First-principles data

crystal & symmetry & theory & remark & volume [Å³/atom] \\
\hline
Hf4Zr2MnZn5 & Cm & SevenNet-0 (machine-learned potential) & - & 18 \\
monoclinic AsCsO$_{8}$PTa & Cm & DFT (r2SCAN) & - & 17 \\
monoclinic Se$_{2}$Te & C2/m & HSE06+D3 & doubtful: it relaxed to a cell whose proportions differ from the given one's by over 8% & 29 \\
tetragonal Co$_{2}$Ga$_{2}$IrMn$_{2}$Pd & P$\bar{4}$m2 & MACE-MPA-0 (machine-learned potential) & - & 13 \\
tetragonal Mg$_{4}$Pt$_{4}$Rh$_{4}$Sc$_{3}$Ti & P$\bar{4}$2m & hybrid DFT (HSE06) & - & 16 \\
Mg4AuZn3 & R-3m & DFT (r2SCAN) & - & 17 \\
rhombohedral Ge$_{3}$Mn$_{4}$Si & R3 & PET-OMat-S (machine-learned potential) & - & 13 \\
monoclinic AlAuCaMg & C2/m & MACE-MPA-0 (machine-learned potential) & - & 22 \\
Sr3Mn2NiO9 & P-3m1 & DFT-PBEsol & - & 11 \\
tetragonal InPd$_{2}$Pu$_{2}$ & P4/mbm & DFT-PBEsol & not the ground state & 22 \\
tetragonal Ga$_{4}$GeLaRhSi & P4mm & DFT (r2SCAN) & - & 19 \\
triclinic Fe$_{5}$Pt & P$\bar{1}$ & DFT-PBEsol & - & 12 \\